We ran PBEsol ΔSCF on r2SCAN+rVV10 geometries on a surface Al atom (bonded to 5 O, and to N of the adsorbate; 0.9 Å below the adsorbate-free surface's top heavy atom) beside the adsorbed product of the step OH* + aniline → NHPh* + H2O on hydroxylated α-Al2O3(0001), with 15.3 bridging OH per nm² (coverage 0.73 per nm²) (remark: the product may have lower forms) and found that its Al 2p3/2 binding energy shift relative to the substrate peak is -0.29 eV.

When a C atom (in C6H15O3Si; bonded to 3 H and C; one of 3 alike) of reacted Si(OEt)4 (split into C6H15O3Si (on Mo and O) and C2H5O (on Mo)) on Mo(110), with half a layer of O in threefold hollows (2×1) (coverage 0.89 per nm²) is calculated with r2SCAN ΔSCF on r2SCAN+rVV10 geometries (remark: its lab check passed, but had no case like this; other products may be lower; the hole is probably overscreened in this small cell; a charge-transfer final state, so the main line may lie higher), the C 1s XPS peak position on a Fermi-referenced binding-energy scale calibrated with one measured line is 285.71 eV.

When O interstitial in amorphous Ga2O3 (peroxo species when q = 0, r(O–Ga) = 1.89, 2.02 Å and, for the partner atom, r(O′–Ga) = 1.88, 2.05 Å) is calculated with DD-PBE0 (remark: a learned potential made the glass; not checked against measurements, and a related check on crystals missed; a single hole may be bound too weakly; one site in one model), the correlation energy U is -1.14 eV.

We ran scalar-relativistic CCSD(T) on an isolated neutral Fe–Pb atom pair (lowest electronic state found, head-on collision, vs. center-of-mass energy) (remark: not checked against measurements; lacks spin-orbit coupling, which matters here) and found that its minimum internuclear distance at a collision energy of 1 eV is 2.020 Å, its minimum internuclear distance at a collision energy of 3 eV is 1.897 Å and its minimum internuclear distance at a collision energy of 100 eV is 1.155 Å.

We ran r2SCAN ΔSCF on r2SCAN+rVV10 geometries on a C atom (bonded to 2 O and C) of intact adsorbed acetic acid on bare Ge(100) in the p(2×2) buckled-dimer reconstruction (0.78 nm⁻² coverage) (remark: less sure, as electrons probably drifted into a level that the hole pulls down) and found that its BE(C 1s) relative to E_vac of the surface prior to adsorption (single-line experimental calibration) is 293.36 eV.

When an H atom (of a hydroxyl; nearest O at 0.971 and 1.99 Å; its O has Zn at 1.93 Å (which has 4 O), Zn at 2.02 Å (5 O), Zn at 2.38 Å (5 O)) at interstitial H (charge -1; as a hydroxyl; nearest metals Zn at 2.4 Å, Zn at 2.4 Å, Ga at 2.5 Å, Zn at 2.6 Å and Ga at 2.8 Å) in amorphous In-Ga-Zn-O (In:Ga:Zn = 4:2:3) is calculated with HSE06 on r2SCAN geometries (remark: such values missed their lab check, which had only other elements; a learned potential made the glass; it may ionize in a larger cell; metals trap two of the electrons, and in HSE06 such forms are almost never as stable as charge +1), the nuclear quadrupole coupling constant C_Q of ²H is 0.273 MHz and the asymmetry parameter of the nuclear quadrupole interaction is 0.07.

When an O atom (bonded to 4 Zr at 2.08 to 2.73 Å; 1.8 Å into the amorphous ZrO2 from the interface) in a stack of amorphous ZrO2/amorphous Al2O3 heterostructure is calculated with HSE06 ΔSCF (remark: atoms' shifts narrowly missed their lab check; one small model of the interface), the O 1s binding energy shift relative to the average inside the amorphous ZrO2 is -0.54 eV.

When the reaction O-H* + Hf(OtBu)4 → O-Hf(OtBu)3* + tBuOH (Hf(OtBu)4 = tetrakis(tert-butoxo)hafnium) at a full inhibitor layer of (dimethylamino)trimethylsilane (bound by SiMe3(NMe2) + H* → SiC3H9* + C2H7N; 2.5 per nm²) on amorphous HfO2 with 6.7 OH per nm² (1.19 nm² cell) is calculated with ωB97M-V//r2SCAN+rVV10 (remark: not checked against measurements; a surface atom is drawn up, over an unknown barrier; one patch of a glass that a learned potential made), the energy change of reaction from isolated reactants to adsorbed products is -0.14 eV and the energy of the separated products relative to the separated reactants is 0.53 eV.

We ran r²SCAN on polar o-ZrO2 with 6.25% of the cations replaced by Gd and 1.56% of the O sites left vacant as compensation ((001) layer under equibiaxial strain of +1%, one Zr30Gd2O63 special quasi-random cell, domain-wall-free polarization reversal through the tetragonal phase) (remark: not checked against measurements) and found that its activation barrier for ferroelectric switching is 25.4 meV per formula unit, its energy of the switched state relative to the initial state, with the dopant sites unchanged is 13.8 meV per formula unit and its half of the polarisation reversal 2P_s along the c-axis is 42.7 μC/cm².

When the gas-phase dissociative ionization e⁻ + AlH2Br → AlH2 + Br⁺ + 2 e⁻ is calculated with B2GP-PLYP-D3(BJ)//ωB97X-D3(BJ) (remark: not checked against measurements), the thermochemical threshold at 0 K is 16.07 eV.

When the reaction N(CH3)2* + N2H4* → HN(CH3)2* + NH2NH* on Hf/N-terminated HfN(100) is calculated with harmonic transition-state theory on optB88-vdW//rev-vdW-DF2 (remark: the same calculation in rev-vdW-DF2 missed its lab check on barriers; the program warned about an electronic state; a lower minimum than the products' lies just after the saddle), the 300 °C reverse rate constant per site at unit coverages, log10(k/s⁻¹) is 11.3.

When gaseous Zn(C8H14NO)2 (C8H14NO has SMILES CCCN=C(C)C=C(C)[O-]) (from the crystal with space group C2, 2 formula units per primitive cell) is calculated with rev-vdW-DF2, the magnitude of the molecular dipole is 2.87 D, the mean Zn-O bond length is 1.958 Å and the mean Zn-N bond length is 1.982 Å.

When the gas-phase reaction GaMe3(OMe2) → GaMe3 + Me2O is calculated with ωB97M-V//PBE0-D3(BJ) (remark: this method missed its lab check), the enthalpy of bond dissociation at 298 K is 52.8 kJ mol⁻¹, the ΔrG (298 K, 1 bar) is 7 kJ mol⁻¹, the ΔrG (500 K, 1 bar) is -24 kJ mol⁻¹ and the ΔrG (700 K, 1 bar) is -53 kJ mol⁻¹.

We ran r2SCAN+rVV10 on the reaction Zr-O + NH3 → Zr-NH2 + H-O of one molecule with one Zr-O bond in amorphous ZrO2 (at one 2.03 Å bond picked for a low transition state, with the attacked Zr bonded to 7 O, and the leaving O to 3 Zr at angles of 106° and 110° to the bond) (remark: this method missed its lab check on reaction energies; a learned potential made the glass; other bonds change too; the search is unsure in glasses with a metal; the attacked bond doesn't fully break) and found that its Gibbs free energy of reaction at 25 °C with each gas at 1 bar is 0.52 eV, its Gibbs free energy of reaction at 400 °C with each gas at 1 bar is 1.18 eV and its Gibbs free energy of reaction at 900 °C with each gas at 1 bar is 2.00 eV.

We ran GGA-PBEsol on the asymmetric 26.5° grain boundary (7 -12 4)/(-13 -6 2) (Σ19) in fcc Cu (remark: not checked against measurements; may depend on the cell's size) and found that its excess energy of the grain boundary per unit area is 1.04 J m⁻².

When the etch step *In + *PH + HF(g) + NH3(g) → *In-F + *PH-H + NH3(g) (HF splitting its H-F bond over In and PH, with NH3 as the proton's relay) on InP(100)-(2×2), ending in P dimers with one H each (A = 1.39 nm² per surface cell) is calculated with RPBE//r2SCAN+rVV10 (remark: not checked against measurements), the ΔEco-ads of the two molecules prior to reaction (negative means binding) is -0.62 eV, the net reaction energy including product desorption, relative to the separated reactants is -0.26 eV, the reaction energy before product desorption, relative to the separated reactants is -0.19 eV and the product desorption energy is -0.07 eV.